| crystal | symmetry | case | theory | remark | result |
|---|---|---|---|---|---|
| a Si dangling bond (backed by three C) near the interface of SiO2 on 4H-SiC(11-20) | - | 0.8 Å into the 4H-SiC from interface 2, total charge +1, reaction: Si-H + H on an anion → bare Si + H2 | HSE06 + transition-state theory with a kT/h prefactor | one path at one site in one model; the H2 is bound to the site; this method missed its lab check | lg(kf/s⁻¹), ZPE-corrected, at 125 °C 1.5; lg(kf/s⁻¹), ZPE-corrected, at 400 °C 6.4 |
| non-crystalline In–Ga–Zn oxide with [In]:[Ga]:[Zn] = 1:4:1 | - | O atom (bonded to 1 In and 2 Ga; 2.83 Å from the defect) at an O vacancy (charge +2; the missing O was bonded to 1 In and 2 Ga; nearest metals Ga at 2.4 Å, In at 2.5 Å, Ga at 2.9 Å, Ga at 2.9 Å and Ga at 3.3 Å) | DFT-r2SCAN | such values missed their lab check; a learned potential made the glass | ¹⁷O quadrupole coupling constant (C_Q) 4.58 MHz; electric-field-gradient (EFG) asymmetry η 0.42 |
| Nb3Rh | Pm-3n | - | r2SCAN + Boltzmann transport with electron-phonon scattering | this method missed its lab check | resistivity due to electron-phonon scattering at 295 K 31.4 micro-ohm cm; carrier mean free path of the electrons at 295 K, as the ρλ product over the electron-phonon resistivity 4.70 nm |
| clean (111) facet of Cu | - | reaction MoO2Cl2 → MoO2Cl* + Cl* at a full inhibitor layer of ethanol (bound by EtOH → C2H5O* + ½ H2; 4.7 per nm²), at a gas pressure of 10 Pa, in a 1.48 nm² simulation cell | transition-state theory on optB88-vdW//r2SCAN+rVV10 | not checked against measurements; with estimated vibrations | log10 of the surface reaction rate constant relative to the adsorbed state, k in s⁻¹, T = 400 °C 13.1 |